Formula	Space group	Case	Functional	Remark	Mean electron mass [m_e]
ThRhAs (thorium rhodium arsenide)	F$\bar{4}$3m	-	r²SCAN+SOC	doubtful	0.12
NbLi$_3$S$_2$Se$_2$	Cmm2	+1.6% biaxial strain in the (100) plane	HSE06	-	1.72
AlN (aluminum nitride)	Fm$\bar{3}$m	-3% uniaxial strain along [110]	rSCAN	doubtful	0.37
vacancy-ordered double perovskite Cs2TeBr6	Fm-3m	+1.5% uniaxial strain along [001], other dimensions held	HSE06	-	0.49
SeO$_2$	Aea2	-	MGGAC	-	1.28
PbHgS2	P3m1	at 2 GPa	LDA	-	0.30
Cu2TiSe2Te	Imm2	-	mBJ	doubtful	1.26
La$_2$MgSiO$_6$	R$\bar{3}$	-	PBEsol	-	0.95
Ac2HfN2S2	I4/mmm	+1.5% uniaxial strain along [001]	PBEsol	-	0.41
potassium hexafluorobismuthate(V)	R-3, no. 148	-	BLYP+U	-	1.26
PbSnGe$_4$Si$_{10}$	Amm2	-0.75% biaxial strain in the (010) plane	r2SCAN	doubtful	0.25
SrSn3Ti4O12	Amm2	-1% uniaxial strain along [010]	PBEsol	doubtful	1.15
ScAl$_6$GaP$_8$ (scandium aluminum gallium phosphide)	P3m1	-	WC	-	2.49
PbHfS$_3$ (lead hafnium sulfide)	R3c	-2.4% biaxial strain in the (0001) plane, other dimensions held	r2SCAN	-	0.39
Hf2PtS2Se4	Cm	+2% uniaxial strain along [001], other dimensions held	r²SCAN+D3(BJ)	-	1.50
AlIn$_2$P$_2$As	P3m1	-0.8% biaxial strain in the (0001) plane	LAK	-	0.14
C$_{18}$H$_{10}$Cl$_2$O$_2$S$_2$	P$\bar{1}$	-3.6% uniaxial strain along [100], other dimensions held	r²SCAN+D3(BJ)	doubtful	6.57
CsZnCoH6	P312	at 3 GPa	vdW-DF3-opt1	-	0.83
BaBi$_2$S$_4$ (barium bismuth sulfide)	Cmcm	-	PBEsol	-	0.25
Zn$_3$Cd$_3$Se$_5$Te	P3m1	+0.8% biaxial strain in the (0001) plane	WC	-	0.07
C$_2$H$_3$As	Cmc2$_1$	-	r²SCAN+rVV10	doubtful	1.29
Sr$_4$CdS$_5$ (strontium cadmium sulfide)	I4/mmm	-	PBEsol	-	0.32
ordered Mg$_{0.25}$Zn$_{0.75}$O	Pmc2$_1$	+4.5% shear strain between [010] and [001]	r2SCAN	-	0.25
SrCaO4	C2	-	AM05	-	1.23